Calculated properties

[DFT-r2SCAN] Ba2Pd6SnP in R-3m, rhombohedral: closest Pd–P contact distance = 2.34 Å, closest Pd–Sn contact distance = 2.64 Å, closest Ba–Pd contact distance = 3.38 Å
[DFT-r2SCAN] Ti2CrNiIr2Ga2 in P-4m2: closest Ir–Ga contact distance = 2.60 Å, closest Ni–Ga contact distance = 2.60 Å, closest Ti–Ir contact distance = 2.60 Å, closest Ti–Ni contact distance = 2.60 Å, closest Ti–Cr contact distance = 2.63 Å
[r2SCAN+rVV10] C12H20N6O8S2Zn in C2/m, monoclinic: closest O–H contact distance = 0.98 Å, closest C–H contact distance = 1.08 Å, closest C–N contact distance = 1.18 Å, closest O–N contact distance = 1.29 Å, closest C–S contact distance = 1.62 Å, closest Zn–N contact distance = 2.07 Å
[DFT-r2SCAN] Pa2Ru3Si in R-3m, rhombohedral: closest Ru–Si contact distance = 2.48 Å, closest Pa–Ru contact distance = 2.83 Å
[DFT-r2SCAN] LiSmGe2 in Pnma: Ge–Ge nearest-neighbor distance = 2.50 Å, closest Li–Ge contact distance = 2.54 Å, closest Sm–Ge contact distance = 3.04 Å
[DFT-r2SCAN] ScPd4CuGa2 in P4/mmm: closest Pd–Cu contact distance = 2.64 Å, closest Pd–Ga contact distance = 2.64 Å, closest Sc–Pd contact distance = 2.72 Å
[r2SCAN+U] Cs2AgCuF6 in I4/mmm: closest Cu–F contact distance = 1.92 Å, closest Ag–F contact distance = 2.05 Å, closest Cs–F contact distance = 3.06 Å
[DFT-r2SCAN] NiIr4ZnGa2 in P4/mmm, tetragonal: closest Ir–Ga contact distance = 2.58 Å, closest Ni–Ir contact distance = 2.58 Å, closest Ir–Zn contact distance = 2.61 Å
[DFT-r2SCAN] PtInGa4 in P21/m, monoclinic: closest Pt–Ga contact distance = 2.50 Å, Ga–Ga nearest-neighbor distance = 2.66 Å, closest Pt–In contact distance = 2.77 Å
[DFT-r2SCAN] Hf3TcRu2 in P4/mmm, tetragonal: closest Hf–Ru contact distance = 2.79 Å, closest Hf–Tc contact distance = 2.79 Å
[DFT-r2SCAN] UNiAs2 in P4/nmm, tetragonal: closest Ni–As contact distance = 2.40 Å, As–As nearest-neighbor distance = 2.80 Å, closest U–As contact distance = 2.98 Å
[DFT-r2SCAN] DyAl2Si2 in P-3m1, trigonal: closest Al–Si contact distance = 2.49 Å, closest Dy–Si contact distance = 2.96 Å
[DFT-r2SCAN] NaRa2AmO6 in Fm-3m, cubic: closest Am–O contact distance = 1.98 Å, closest Na–O contact distance = 2.33 Å, closest Ra–O contact distance = 3.05 Å
[DFT-r2SCAN] La2Au2Ga in P4/mbm, tetragonal: Au–Au nearest-neighbor distance = 2.87 Å, closest La–Au contact distance = 2.99 Å, closest Au–Ga contact distance = 3.16 Å
[r2SCAN+rVV10] K2PbCl4F2 in C2/m, monoclinic: closest Pb–F contact distance = 2.10 Å, closest Pb–Cl contact distance = 2.51 Å, closest K–F contact distance = 2.63 Å
[r2SCAN+rVV10] Na3CeSb3Se8 in R-3m, rhombohedral: closest Ce–Se contact distance = 2.86 Å, closest Sb–Se contact distance = 2.87 Å, closest Na–Se contact distance = 2.99 Å
[DFT-r2SCAN] BaLaF5 in P4/mmm: closest La–F contact distance = 2.42 Å, closest Ba–F contact distance = 2.83 Å, F–F nearest-neighbor distance = 2.83 Å
[r2SCAN+rVV10] K2AmCl8 in C2/m, monoclinic: Cl–Cl nearest-neighbor distance = 2.05 Å, closest Am–Cl contact distance = 2.58 Å, closest K–Cl contact distance = 3.06 Å
[DFT-r2SCAN] Rb3PaGe2O8 in P-3m1, trigonal: closest Ge–O contact distance = 1.69 Å, closest Pa–O contact distance = 2.17 Å, closest Rb–O contact distance = 2.62 Å
[DFT-r2SCAN] NaVS2F2 in P21/m, monoclinic: closest V–F contact distance = 1.85 Å, closest Na–F contact distance = 2.21 Å, closest V–S contact distance = 2.28 Å, S–S nearest-neighbor distance = 2.42 Å
[DFT-r2SCAN] Sc3HfAl8 in R3m, rhombohedral: Al–Al nearest-neighbor distance = 2.64 Å, closest Sc–Al contact distance = 3.09 Å, closest Hf–Al contact distance = 3.10 Å
[DFT-r2SCAN] MnIrZn4 in Cmcm, orthorhombic: Zn–Zn nearest-neighbor distance = 2.43 Å, closest Mn–Ir contact distance = 2.68 Å
[r2SCAN+U] CsFeP4O12 in P21, monoclinic: closest P–O contact distance = 1.46 Å, closest Fe–O contact distance = 1.98 Å, closest Cs–O contact distance = 2.93 Å
[r2SCAN+rVV10] C10H8CaF4O6 in C2/c, monoclinic: closest H–O contact distance = 0.98 Å, closest H–C contact distance = 1.09 Å, closest C–O contact distance = 1.25 Å, closest C–F contact distance = 1.33 Å, C–C nearest-neighbor distance = 1.38 Å, closest Ca–O contact distance = 2.31 Å